Calculated properties

| compound | symmetry | case | method | theoretical E_gap [eV] |
|---|---|---|---|---|
| Pd8In2Se (palladium indium selenide) | No. 123 | - | DFT-r2SCAN | 0.0 |
| Ge5Si3 | No. 156 | +1% uniaxial strain parallel to [11-20] | GW (G0W0@PBE) | 0.7 |